DFT results

When Ga2Se2Te (space group #160) is calculated with SevenNet-l3i5 (machine-learned potential) (remark: doubtful: it includes the strain energy of another functional's geometry), the formation energy is -0.33 eV per atom. When K2SnGeCl6 (space group #6) is calculated with SevenNet-0 (machine-learned potential), the formation energy is -1.46 eV per atom. We ran PBEsol on Hf3GeO8 (space group #38) and found that its formation energy is -3.07 eV per atom. We ran PBE on RbP2BiSe6 (space group #4) and found that its formation energy is -0.42 eV per atom. We ran revTPSS on NaLuHf2O6 (space group #25) (remark: doubtful: it includes the strain energy of another functional's geometry) and found that its formation energy is -3.17 eV per atom. We ran LDA on ZrHfS4 (space group P-6m2) and found that its formation energy is -1.49 eV per atom. We ran LAK on MoSSe (space group #186) (remark: doubtful: it includes the strain energy of another functional's geometry) and found that its formation energy is -0.76 eV per atom. When TaNbW2Te8 (space group P-6m2) is calculated with MACE-MPA-0 (machine-learned potential) (remark: doubtful: it includes the strain energy of another functional's geometry), the formation energy is -0.26 eV per atom. We ran PW91 on Ba2TiSiO6 (space group #225) and found that its formation energy is -2.95 eV per atom. We ran PBE on Y6Fe16Al7 (space group #225) and found that its formation energy is -0.23 eV per atom. When rock salt SiC is calculated with PBEsol, the formation energy is 0.38 eV per atom. When SiC (phase not stated) is measured, the formation enthalpy is -65.3 kJ/mol (298 K). When YFeGeO5 (space group #1) is calculated with PBE+U, the formation energy is -2.49 eV per atom. We ran r²SCAN on SnSi2Ge3 (space group #119) and found that its formation energy is 0.06 eV per atom. We ran PBEsol on MgHg2S3 (space group #31) and found that its formation energy is -0.58 eV per atom. We ran rVV10 on Sr2HfNbO6 (space group P4/mmm) and found that its formation energy is -3.26 eV per atom. When Li2ClBr (space group #156) is calculated with SevenNet-l3i5 (machine-learned potential), the formation energy is -1.74 eV per atom. We ran PET-OMat-S (machine-learned potential) on GaYN2 (space group #160) and found that its formation energy is -0.83 eV per atom. When SnCuO2 (space group #99) is calculated with optB88-vdW, the formation energy is -0.95 eV per atom. When Au3Al2GaSe6 (space group #8) is calculated with revPBE, the formation energy is -0.30 eV per atom. We ran r²SCAN on PtTe (space group #194) (remark: doubtful: it includes the strain energy of another functional's geometry) and found that its formation energy is -0.19 eV per atom. We ran PBEsol on Sc2Cd3SnO8 (space group Cm) and found that its formation energy is -2.03 eV per atom. We ran PBEsol on CsRbScTlCl6 (space group #216) and found that its formation energy is -1.92 eV per atom. When Li2ScBiS4 (space group #12) is calculated with MS2, the formation energy is -1.37 eV per atom. We ran MACE-MPA-0 (machine-learned potential) on Pt2Mo2SeTe7 (space group #6) (remark: doubtful: it includes the strain energy of another functional's geometry) and found that its formation energy is -0.28 eV per atom. We ran PBEsol on W2ReO9 (space group #65) (remark: doubtful: it includes the strain energy of another functional's geometry) and found that its formation energy is -2.00 eV per atom. We ran LDA on B6N5Sb (space group #155) (remark: doubtful: it includes the strain energy of another functional's geometry) and found that its formation energy is -0.54 eV per atom. We ran PBE on TaMo (space group Cmmm) and found that its formation energy is -0.11 eV per atom. We ran PBE on TaNbSb2 (space group #8) and found that its formation energy is -0.05 eV per atom. We ran PET-OMAD-S+D3(BJ) (machine-learned potential) on Al4Se3S (space group #156) and found that its formation energy is -0.66 eV per atom. When Ta2IrAl (space group #47) is calculated with PBE (remark: doubtful: it includes the strain energy of another functional's geometry), the formation energy is -0.41 eV per atom. When CsRbTl2Cl6 (space group #216) is calculated with PBEsol, the formation energy is -1.34 eV per atom. We ran MACE-MPA-0 (machine-learned potential) on BaSeTe (space group Cc) and found that its formation energy is -1.29 eV per atom.